Computed values

When orthorhombic PdY₃ (Pnma) is calculated with r²SCAN, the density is 5.48 g/cm3, the E_compound − E_competing phases is -12 meV/atom, the atomisation energy per atom is 4.60 eV per atom and the total density of states (TDOS) at EF is 0.92 per eV per atom.
We ran r²SCAN+D3 on monoclinic BiVO₄ (bismuth vanadium tetraoxide) (P2₁) (spin polarization neglected) and found that its density is 7.10 g/cm3. Measurements on BiVO4 (pucherite, Pbcn) find a density of 6.63 g/cm³ (calculated from unit cell, X-ray).
We ran r²SCAN on Cs2TlIrBr6 (P-3m1) and found that its density is 4.66 g/cm3, its E_compound − E_competing phases is 12 meV/atom and its atomisation energy per atom is 3.05 eV per atom.
When CuSe3Br (Pmna) is calculated with r²SCAN+rVV10, the density is 5.08 g/cm3, the E_compound − E_competing phases is 13 meV/atom and the atomisation energy per atom is 2.92 eV per atom.
When rhombohedral CaSnB₂O₆ (R3̄) is calculated with r²SCAN, the density is 4.17 g/cm3, the E_compound − E_competing phases is -16 meV/atom and the atomisation energy per atom is 6.11 eV per atom. Measurements on CaSnB2O6 (R-3) find a density of 4.22 g/cm³ (nordenskiöldine, dolomite type, calculated from X-ray cell).
We ran r²SCAN on hexagonal V₂GeC (P6₃/mmc) and found that its density is 6.60 g/cm3, its E_compound − E_competing phases is -34 meV/atom, its atomisation energy per atom is 5.75 eV per atom and its total density of states (TDOS) at EF is 0.62 per eV per atom. As measured, V2GeC (P63/mmc) has a density of 6.5 g/cm³.
We ran r²SCAN on Li2PdTe (Fm-3m) and found that its density is 6.24 g/cm3, its E_compound − E_competing phases is 252 meV/atom, its atomisation energy per atom is 3.03 eV per atom and its total density of states (TDOS) at EF is 0.31 per eV per atom.
When orthorhombic Bi₃Ba₂ (Immm) is calculated with r²SCAN+rVV10, the density is 7.78 g/cm3, the E_compound − E_competing phases is -14 meV/atom, the atomisation energy per atom is 3.37 eV per atom and the total density of states (TDOS) at EF is 0.45 per eV per atom.